First-principles data

At the r2SCAN level, RuSi₃₇ (R3) shows a net magnetization of 0.00 μ_B/atom.
According to r2SCAN, the (110) surface of BaIr2Al4 (I4/mcm) (another cut) has a γ_surf of 1.18 J/m².
At the r²SCAN+rVV10 level, RbLi₄Pb₂Cl₁₃ (P1) shows a mean atomic volume of 24.2 Å³/atom.
At the vdW-DF-cx level, ordered BeTe₀.₂₅Se₀.₇₅ (I4̄2m) shows a formation energy of -0.69 eV atom⁻¹.
At the r2SCAN level, K₂HfO₃ (Pnma) shows an ion-clamped dielectric constant (r²SCAN) of 2.85.
According to r2SCAN, MgSb2O4 (P42/mbc) has a mean atomic volume of 15.4 Å³/atom.
According to PBE, the (131) Ti₂WC₃ surface (C2/m) has a H₂ dissociation barrier starting from the gas-phase molecule (PBE) of 0.60 eV, a DFT-PBE activation barrier Ea for H₂(ads) dissociation of 0.71 eV, an ETS (H₂ dissociation, PBE) of 0.60 eV, a molecular adsorption energy of H₂ (PBE) of -0.12 eV and a H₂ dissociative chemisorption energy with adjacent coadsorbed fragments (DFT-PBE) of 0.58 eV.
According to r²SCAN+rVV10, TiVTc₂ (Fm3̄m) has a D_calc of 8.72 g/cc, an energy relative to competing phases of -14 meV/atom, a cohesive energy (E_coh) of 6.29 eV atom⁻¹ and a DOS(EF) of 0.70 per eV per atom.